Compound & Symmetry & Theory & Remark & Energy relative to the composition-weighted average of CdHgSSe and PbHgSSe in their P3m1 forms [meV per atom] \\
\hline
CdHg$_{3}$Pb$_{2}$S$_{3}$Se$_{3}$ & P31m, #157 & r2SCAN & doubtful: it includes the strain energy of another functional's geometry & 5.572 \\